First-principles data

Calculations on a neutral Al vacancy (site 7 of 7) in Mg3Al13 in Amm2 (32-atom cell) with r2SCAN meta-GGA (remark: doubtful: the k-mesh, or the interpolation on it, may be too coarse) yield a DOS within ~0.4 eV of EF of 0.349 states/eV per atom.
Calculations on the (010) surface of ScHfAu4 in C2/m (8.8 Å film) with r2SCAN meta-GGA yield a DOS within ~0.2 eV of EF of 0.477 states/eV per atom.
Calculations on a (100)-oriented tetragonal RbMoPO₅Cl surface in P4/nmm, no. 129 (12.9 Å film) with r2SCAN meta-GGA yield an EA of 4.47 eV.
With HSEsol, we obtain for an ultrathin sheet of monoclinic ordered PtS₀.₅Se₁.₅ in Cm, no. 8 (2 layers) a calculated minimum vertical band gap of 1.419 eV.
Calculations on a neutral Pt-on-Zr antisite defect (Pt_Zr) in tetragonal ZrVPt₆ in P4/mmm, no. 123 (32-atom cell) with r2SCAN meta-GGA yield a DOS within ~0.4 eV of EF of 0.751 states/eV per atom, a spin polarisation near the Fermi level of 26.95 %, a total spin moment per cell of 4.862 μB and a maximum site-projected spin moment of 1.773 μB.
Calculations on a slab model of the (110) surface of LaCu₂ (about 13 Å thick, with Ag for the outermost Cu) with BEEF-vdW yield a DOS within ~0.2 eV of EF of 0.712 states/eV per atom.
Calculations on a (001)-oriented tetragonal chromium(II) bromide surface in P4₂/mnm, no. 136 (9.4 Å film) with HISS yield an ionization potential of 6.97 eV.
With PET-MAD-S 1.6 (machine-learned potential), we obtain for a (001)-oriented monoclinic Sr₂SnS₃ surface in C2/c, no. 15 (11.9 Å film) a surface energy of 0.46 J/m^2.
Calculations on rhombohedral ordered Mg₀.₄Zn₀.₆S₀.₆Te₀.₄ in R3m, no. 160 with HSE06 hybrid DFT yield a lattice parameter a of 4.126 Å, a c of 50.14 Å, a density ρ of 4.016 g/cm3, an average distance from each atom to its closest neighbor of 2.446 Å and a minimum interatomic distance of 2.344 Å.
With PET-OMat-S (machine-learned potential), we obtain for trigonal TiV₅S₆ in P-31m, no. 162 (remark: doubtful: the cell and its end members may not have kept one structure) an E_mix (ref. TiS and VS, both P63/mmc) of 7.051 meV atom⁻¹.
Calculations on Yb2Au2Pb in P4/mbm with r2SCAN meta-GGA (remark: doubtful: the average over energy may be far from the value at the Fermi level itself, and can even change the other way) yield a DOS within ~0.4 eV of EF of 4.596 states/eV per atom.
Calculations on a neutral S-on-Mn antisite defect (S_Mn) (site 1 of 2) in graţianite (MnBi₂S₄) (28-atom cell) with PBEsol+DMFT (remark: not the ground state) yield a largest long-lived d-shell local moment in the paramagnetic state of 4.732 μB and a max. instantaneous d moment of 4.761 μB.
With HSE06 hybrid DFT, we obtain for tetragonal MgLu₂Ge₂ in P4/mbm, no. 127 (remark: doubtful: it includes the strain energy of another functional's geometry) an E_f of -0.80 eV per atom.
With r2SCAN meta-GGA, we obtain for a (110)-oriented tetragonal ordered TiIn₀.₅Ga₀.₅ surface in P4/mmm, no. 123 (6.1 Å film) a DOS within ~0.2 eV of EF of 1.154 states/eV per atom.
Calculations on a neutral Au-on-Pd antisite defect (Au_Pd) in tetragonal Zr₄PdAu in P4/mmm, no. 123 (24-atom cell) with DFT (PBEsol) yield a DOS within ~0.4 eV of EF of 0.672 states/eV per atom.
Calculations on a (100)-oriented orthorhombic silver thioarsenate surface in Pmn2₁, no. 31 (7.7 Å film) with HISS yield a calculated minimum vertical band gap of 3.208 eV.
Calculations on hexagonal ordered Hf₀.₅Zr₀.₅N in P6₃/mmc, no. 194 with PET-OMat-S (machine-learned potential) yield a bulk modulus of 237 GPa.
Calculations on Al-site Cd (Cd_Al) in trigonal Sc₂Pd₃Al in P-3m1, no. 164 (1 in 8) with r2SCAN meta-GGA yield a DOS within ~0.4 eV of EF of 0.530 states/eV per atom.
With DD-RSH-CAM, we obtain for monoclinic ordered CuIn₀.₇₅Al₀.₂₅O₂ in C2/m, no. 12 a calculated maximum gap around the Fermi energy of 2.803 eV and a calculated energy separation between the highest filled and lowest empty states of 2.803 eV.
Calculations on the neutral As self-interstitial (Asᵢ) in triclinic silver arsenate in P-1, no. 2 (32-atom cell, from the pure elements) with r2SCAN meta-GGA yield a formation energy of 1.96 eV.
Calculations on Al-site Cd (Cd_Al) in MoSi2-type Au₂Al in I4/mmm, no. 139 (1 in 16) with DFT (PBEsol) yield a DOS within ~0.4 eV of EF of 0.262 states/eV per atom.
With r2SCAN meta-GGA, we obtain for trigonal ordered In₀.₅Al₀.₅P₀.₅Sb₀.₅ in P3m1, no. 156 a DOS within ~0.4 eV of EF of 0.059 states/eV per atom.
Calculations on B-site C (C_B) in tetragonal Sc₂Rh₅B₂Si in P4/mbm, no. 127 (1 in 8) with r2SCAN meta-GGA yield a substitutional energy of 2.13 eV.
Calculations on a neutral He interstitial defect (Heᵢ) in trigonal KAgZrF₆ in P312, no. 149 (27-atom cell, from the pure elements) with MACE-MPA-0+D3(BJ) (machine-learned potential) yield a formation energy of -0.07 eV.
With r2SCAN meta-GGA, we obtain for a (110)-oriented cubic RuPdP surface in F-43m, no. 216 (5.9 Å film) a DOS within ~0.2 eV of EF of 0.711 states/eV per atom.
Calculations on a neutral vacancy on the Zr sublattice (V_Zr) (next to 1 Hf, 12 Zn and 3 Zr) in trigonal ordered Hf₀.₂₅Zr₀.₇₅Zn₂ in P3m1, no. 156 (36-atom cell) with r2SCAN meta-GGA yield an average outward relaxation of the first-neighbor shell around the defect of -0.022 Å and a largest displacement magnitude among host-lattice atoms of 0.291 Å.
Calculations on an ultrathin sheet of rhombohedral Hf₃S₃Se₂Te in R3, no. 146 (1 layer) with HSE06+D3 yield a calculated bandgap energy of 1.19 eV.
With r2SCAN meta-GGA, we obtain for Au substituting for Ag in Hf3Mn2Ag in P4/mmm (1 in 4) a lattice parameter a of 3.164 Å, a c of 10.10 Å, a mean distance between the dopant and its 14 nearest neighbours of 3.105 Å and an atomic volume change ΔΩ/Ω0 of -0.380 %.
With DFT (PBEsol), we obtain for a (11-20)-oriented trigonal BaLa₂Co surface in P-3m1, no. 164 (10.1 Å film) a surface energy of 0.78 J/m^2.
With rMS-RPBEl, we obtain for monoclinic RhSb₃Se₃S₅ in Cm, no. 8 a DOS within ~0.4 eV of EF of 0.382 states/eV per atom.
Calculations on a neutral Zr-on-W antisite (site 2 of 2) in Zr3W3N4 in C2 (30-atom cell) with HSE06 hybrid DFT yield a DOS within ~0.4 eV of EF of 0.302 states/eV per atom.
Calculations on trigonal ordered Mg₀.₅Cd₀.₂₅Zn₀.₂₅Se in P3m1, no. 156 with r2SCAN meta-GGA yield a harmonic mean of the directional hole effective masses of 0.476 m_e.